Calculated properties

compound; symmetry; theory; remark; result
Ba1 Co1 Nd2 O5; Immm; r2SCAN+U; -; "single-crystal elastic constant C11 251 GPa; single-crystal elastic constant C12 60.1 GPa; single-crystal elastic constant C13 98.3 GPa; single-crystal elastic constant C22 239 GPa; single-crystal elastic constant C23 67.9 GPa; single-crystal elastic constant C33 228 GPa"
SrCu2Te2; P-3m1; r2SCAN+rVV10; elastically unstable; "single-crystal elastic constant C11 96.8 GPa; single-crystal elastic constant C12 40.4 GPa; single-crystal elastic constant C13 34.1 GPa; single-crystal elastic constant C33 93.0 GPa; single-crystal elastic constant C44 -25.5 GPa; single-crystal elastic constant C14 -6.0 GPa"
La2 O1 Sb1; P4/nmm; r2SCAN+rVV10; -; "single-crystal elastic constant C11 121 GPa; single-crystal elastic constant C12 82.5 GPa; single-crystal elastic constant C13 32.6 GPa; single-crystal elastic constant C33 162 GPa; single-crystal elastic constant C44 28.2 GPa; single-crystal elastic constant C66 63.5 GPa"
Ag5 Ca1 F8; I4̄; r²SCAN; -; "single-crystal elastic constant C11 103 GPa; single-crystal elastic constant C12 44.8 GPa; single-crystal elastic constant C13 41.4 GPa; single-crystal elastic constant C33 70.3 GPa; single-crystal elastic constant C44 1.1 GPa; single-crystal elastic constant C66 24.5 GPa"